Computed values

Crystal; Case; Method; Remark; Result
Cl substituting for Co at the coincidence interface of Si-terminated CoSi2(111) with Ru(0001); lowest-energy site, 1 solute per 0.86 nm², 7:13 coincidence of surface cells, 5.2° rotation, Ru strained 2% and 2%; r2SCAN; an idealized interface, with no sites tried inside the Ru; "distance from the Cl solute to the nearest Si atom 2.44 angstrom; distance from the Cl solute to the nearest Ru atom 3.35 angstrom; q_Bader of the Cl solute -0.80 e; V_Vor(Cl solute) 17.7 Å3"
Cl on the Si site at the (112)[1-10] symmetric tilt grain boundary in C11b MoSi2; most stable solute configuration, Γ = 1/0.82 atoms/nm²; r2SCAN; -; "distance from the Cl solute to the nearest Si atom 2.17 angstrom; distance from the Cl solute to the nearest Mo atom 2.49 angstrom; q_Bader of the Cl solute -0.90 e; V_Vor(Cl solute) 15.4 Å3"
Cl on the W site at the coincidence interface between tetragonal WSi2(110) and N-terminated TiN(111); preferred site, area per solute 0.71 nm², surface cell ratio 4:9, relative rotation 0.2°, residual TiN strain 1.2% / 0.4%; r2SCAN; an idealized interface, with no sites tried inside the TiN; "distance from the Cl solute to the nearest Si atom 2.13 angstrom; distance from the Cl solute to the nearest W atom 2.44 angstrom; distance from the Cl solute to the nearest N atom 2.55 angstrom; distance from the Cl solute to the nearest Ti atom 2.79 angstrom; q_Bader of the Cl solute -0.78 e; V_Vor(Cl solute) 16.3 Å3"